compound	symmetry	system	theory	remark	work function [eV]
BiGe2HfO8	-	(100) slab, roughly 10 Å in thickness, outermost O sites occupied by S	HSE06	-	6.53
S4SnW	Cm	two-dimensional crystal, 2-layer	rVV10	-	6.03
MnB4	Pnnm	(010) surface, 13.3 Å film	HSE06	doubtful	5.79
Au2BaInZn(100) surface	I-4m2	6.7 Å thick layer	vdW-DF-cx	-	3.03